Simulation summary

Ba3SrZn3Br14 (P31m) was studied in DFT-HSE06, where its theoretical bandgap energy equals 4.08 eV.
Within PBEsol+DMFT, Fe3 Ni1 S6 (No. 148) is found to have a theoretical bandgap energy of 0.00 eV.
Pt2Zr2O (P4/mmm) was studied in DFT (LDA), where its theoretical bandgap energy equals 0.00 eV.
Within DFT-HSE06, SrIn (Cmcm) is found to have a theoretical bandgap energy of 0.00 eV.